- ScTaO$_{4}$ (scandium tantalum oxide) [Pc], +2% biaxial strain in the (010) plane: r2SCAN maximum distance from Sc to its first-shell neighbors 2.331 angstrom, strain component in the direction normal to (010) -1.418 %
- ordered Sc$_{0.75}$Al$_{0.25}$N [Cmmm], +0.8% biaxial strain in the (001) plane: PBEsol maximum distance from Sc to its first-shell neighbors 2.255 angstrom, strain component in the direction normal to (001) -0.366 %